First-principles data

With vdW-DF-cx, we obtain for rocksalt potassium iodide a zone-center transverse-optic mode frequency ωTO of 101 cm-1. In the lab, KI (Fm-3m) shows a zone-centre TO phonon of 101 cm⁻¹ (cubic). Calculations on stibnite (antimony trisulfide) with r2SCAN0 (remark: the highest polar mode's) yield a zone-center transverse-optic mode frequency ωTO of 372 cm-1. Calculations on rocksalt potassium bromide (Fm-3m, #225) with revPBE+D3 yield a zone-center transverse-optic mode frequency ωTO of 114 cm-1. Experimentally, it has a zone-centre TO phonon of 117 cm⁻¹ (200 K). Calculations on ilmenite-type nickel titanate with RPBE (remark: the highest polar mode's) yield a zone-center transverse-optic mode frequency ωTO of 626 cm-1. Calculations on CsCl-type thallium bromide (Pm-3m, #221) with PET-MAD, harmonic, on a structure that the potential relaxed and DFT didn't yield a zone-center transverse-optic mode frequency ωTO of 31.3 cm-1. When TlBr (Pm-3m) is measured, the zone-centre TO phonon is 43 cm⁻¹ (table mostly at 300 K). With rev-vdW-DF2, we obtain for rock-salt BaO (Fm-3m) a zone-center transverse-optic mode frequency ωTO of 101 cm-1. When it is measured, the zone-centre TO phonon is 146 cm⁻¹. Calculations on inverse spinel NiFe2O4 (Imma) with PBEsol+U, on the crystal relaxed again in that, with a U of 3.5 eV on Fe and 6.2 eV on Ni (remark: the highest polar mode's) yield a zone-center transverse-optic mode frequency ωTO of 662 cm-1. With r2SCAN+D4, we obtain for rutile manganese(II) fluoride (P42/mnm, #136) (remark: the highest polar mode's) a zone-center transverse-optic mode frequency ωTO of 369 cm-1. With r2SCAN-L, we obtain for cubic strontium fluoride (Fm-3m, #225) a zone-center transverse-optic mode frequency ωTO of 223 cm-1. Experiment gives it a zone-centre TO phonon of 217 cm⁻¹ (fluorite, infrared-active F1u mode). Calculations on ceria (CeO2) (Fm-3m) with r2SCAN0 yield a zone-center transverse-optic mode frequency ωTO of 272 cm-1. Measurements on it find a zone-centre TO phonon of 274 cm⁻¹ (fluorite). With PBE, we obtain for sodium trititanate (P21/m, #11) (remark: the highest polar mode's) a zone-center transverse-optic mode frequency ωTO of 871 cm-1. Calculations on cubic gallium nitride with PET-OMat, harmonic, on a structure that the potential relaxed and DFT didn't yield a zone-center transverse-optic mode frequency ωTO of 513 cm-1. Experimentally, GaN (F-43m) has a zone-centre TO phonon of 558 cm⁻¹ (zincblende, 300 K, Raman scattering).